{"compound": "K2Ba3Cu2Sb2S10", "space_group": "C2/m", "method": "r²SCAN+rVV10", "energy above hull [meV/atom]": 4, "cohesive energy [eV/atom]": 4.03, "density [g/cm³]": 4.12, "formation energy with spin-orbit coupling [eV/atom]": -1.235}